First-principles data

* Hg2SnSiAs4 (I-4): DFT (PBEsol) cell volume per atom 25.9 Å^3/atom
* Cu2FeI4 (I-42m): r2SCAN meta-GGA highest spin moment of any atom 3.454 μ_B
* Ti8NbVCo2 (I4/mmm), +1% biaxial strain in the (001) plane: MACE-MPA-0 (machine-learned potential) strain-induced change in total energy 1.289 meV per atom, mean in-plane stress σ_∥ (positive = tensile) 1.324 GPa
* TaWMo2As4 (Amm2), on the lattice of TaWMo2P4: HSEsol+SOC electronic DOS in a window of about ±0.2 eV centered on the Fermi energy 0.258 states/eV per atom
* In5AlN4As2 (P3m1): DFT (PBEsol) Voigt–Reuss–Hill shear modulus 37.43 GPa, aggregate Young's modulus Y (VRH) 99.62 GPa, C11 158.7 GPa, C12 67.64 GPa, C13 61.86 GPa, C33 183.8 GPa
* hexagonal diamond elemental silicon (P63/mmc), +1% biaxial strain in the (11-20) plane: SCC-DFTB (tight binding) lowest zone-center optical phonon frequency (negative if imaginary) 127.2 cm-1
* TaRu3 (P63/mmc): r2SCAN meta-GGA (remark: without LO-TO splitting) highest phonon wavenumber at q = 0 (without LO–TO splitting) 232 cm-1
* Ru2Rh4InGa5 (I4/mmm): PET-OMat-S (machine-learned potential) cell volume per atom 14.5 Å^3/atom
* MnNi2Zn4 (R-3m): r²SCAN+rVV10 cell volume per atom 12.6 Å^3/atom
* TaTiRu4Rh2 (P4/mmm): DFT (PBEsol) electronic DOS in a window of about ±0.2 eV centered on the Fermi energy 1.051 states/eV per atom, Voigt–Reuss–Hill shear modulus 137.2 GPa, aggregate Young's modulus Y (VRH) 355.0 GPa, C11 500.6 GPa, C12 136.1 GPa, C13 229.8 GPa
* BaSr3SbBr5 (Imm2): r2SCAN meta-GGA theoretical density 4.056 g/cm^3, mean nearest-neighbor separation 3.157 Å, cell length a 4.783 Å, b-axis lattice constant 8.676 Å, c lattice constant 18.18 Å, average distance from Sr to its 6 nearest neighbors 3.202 Å
* LaPt4Al3 (R-3m), +2.25% biaxial strain in the (11-20) plane, other dimensions held: DFT (PBEsol) electronic DOS in a window of about ±0.2 eV centered on the Fermi energy 0.285 states/eV per atom, strain-induced change in total energy 15.93 meV per atom, mean in-plane stress σ_∥ (positive = tensile) 6.173 GPa
* MgSc2HfO6 (R-3): r2SCAN meta-GGA incompressibility 130 GPa
* Ca2Co2BSi (Immm), -3% biaxial strain in the (100) plane, other dimensions held: HSE06 hybrid DFT (remark: without LO-TO splitting) highest phonon wavenumber at q = 0 (without LO–TO splitting) 911 cm-1
* K2SnH6 (P-3m1): MACE-MPA-0 (machine-learned potential) (remark: without LO-TO splitting) highest phonon wavenumber at q = 0 (without LO–TO splitting) 1476 cm-1
* MnAlSn (Pnma), -0.8% biaxial strain in the (001) plane: DFT (PBEsol) calculated bandgap energy 0.27 eV
* Ca2PbBr6 (C2/m), +1.2% biaxial strain in the (001) plane: r²SCAN+D3(BJ) cell volume per atom 34.0 Å^3/atom
* Mg3PtAl3Si2 (P-62m): r2SCAN meta-GGA cell volume per atom 17.1 Å^3/atom
* InB3As4 (R3m), at 10 GPa: DFT (PBEsol) (remark: without LO-TO splitting) highest phonon wavenumber at q = 0 (without LO–TO splitting) 738 cm-1
* GeSi4C4Sn (P3m1): PET-OMat-S (machine-learned potential) Voigt–Reuss–Hill shear modulus 56.47 GPa, aggregate Young's modulus Y (VRH) 149.1 GPa, C11 200.4 GPa, C12 95.11 GPa, C13 105.3 GPa, C33 239.6 GPa
* YbNi4Cd (F-43m), -1% biaxial strain in the (111) plane: r2SCAN meta-GGA (remark: without LO-TO splitting) highest phonon wavenumber at q = 0 (without LO–TO splitting) 312 cm-1
* Al3NSb2 (I-4m2): DFT (PBEsol) electronic DOS in a window of about ±0.2 eV centered on the Fermi energy 0.210 states/eV per atom
* thallium(I) hexafluoroarsenate (TlAsF6) (R-3), +1.5% biaxial strain in the (11-20) plane: r²SCANh calculated E_g (direct) 6.386 eV
* dipalladium silicide (Pd2Si) (P-62m): r2SCAN meta-GGA lowest zone-center optical phonon frequency (negative if imaginary) 36.37 cm-1